First-principles data

## free-standing TiO₂ in the rutile structure (P42/mnm, (110) slab, thickness = 6 cation layers), 2×1 surface cell, unpassivated surfaces, 2 Ga_Ti and 1 V_O per 38 Å² supercell, dopants in the central layers of the slab
r²SCAN+rVV10 results
remark: not checked against measurements
mean doping-induced bond-vector change in cation layer 1 from the surface, averaged over both faces: 0.02 Å
mean doping-induced bond-vector change in cation layer 2 from the surface, averaged over both faces: 0.04 Å
mean doping-induced bond-vector change in cation layer 3 from the surface, averaged over both faces: 0.29 Å

## a free-standing (100) film of 6 cation layers cut from polar orthorhombic (Pca21) HfO2, polar axis c, 1×2 cell, bare, doped with 2 Nd for Hf and 1 O vacancy per 51 Å² cell, dopants in the second cation layer
r²SCAN+rVV10 results
remark: not checked against measurements; the doped film is only metastable
mean bond-vector displacement upon doping in cation plane 1 from the face nearest the dopants: 0.56 Å
mean bond-vector displacement upon doping in cation plane 2 from the face nearest the dopants: 0.47 Å
mean bond-vector displacement upon doping in cation plane 3 from the face nearest the dopants: 0.12 Å
mean bond-vector displacement upon doping in cation plane 4 from the face nearest the dopants: 0.03 Å
mean bond-vector displacement upon doping in cation plane 5 from the face nearest the dopants: 0.01 Å
mean bond-vector displacement upon doping in cation plane 6 from the face nearest the dopants: 0.01 Å

## slab model of the orthorhombic Pca21 HfO₂ (111) surface (free-standing, 6 cation layers), polar axis c, with 1 × (OH⁻ added on the positive face and H⁺ added on the negative face), doped with 1 Al for Hf and 1 interstitial H per 45 Å² cell, dopants in the outermost cation layer at the polarization's negative face
r²SCAN+rVV10 results
remark: not checked against measurements; includes a lasting rearrangement of the host
mean change on doping in the bond vectors of cation layer 1, counted from the polarization's positive face: 0.00 Å
mean change on doping in the bond vectors of cation layer 2, counted from the polarization's positive face: 0.00 Å
mean change on doping in the bond vectors of cation layer 3, counted from the polarization's positive face: 0.00 Å
mean change on doping in the bond vectors of cation layer 4, counted from the polarization's positive face: 0.02 Å
mean change on doping in the bond vectors of cation layer 5, counted from the polarization's positive face: 0.13 Å
mean change on doping in the bond vectors of cation layer 6, counted from the polarization's positive face: 0.76 Å

## unsupported (001) nanosheet comprising 6 cationic layers of m-Hf₀.₅Zr₀.₅O₂ (P21/c), Hf and Zr in alternate planes, 2×1 cell, bare, doped with 1 Y for Hf and 1 interstitial H per 53 Å² cell, dopants in the second cation layer at the face with the lower vacuum level before doping
r²SCAN+rVV10 results
remark: not checked against measurements; includes a move of the H to the surface
average change in bond vectors upon doping, cation layer 1 counted from the side whose vacuum level is higher before doping: 0.01 Å
average change in bond vectors upon doping, cation layer 2 counted from the side whose vacuum level is higher before doping: 0.01 Å
average change in bond vectors upon doping, cation layer 3 counted from the side whose vacuum level is higher before doping: 0.02 Å
average change in bond vectors upon doping, cation layer 4 counted from the side whose vacuum level is higher before doping: 0.06 Å
average change in bond vectors upon doping, cation layer 5 counted from the side whose vacuum level is higher before doping: 0.13 Å
average change in bond vectors upon doping, cation layer 6 counted from the side whose vacuum level is higher before doping: 0.18 Å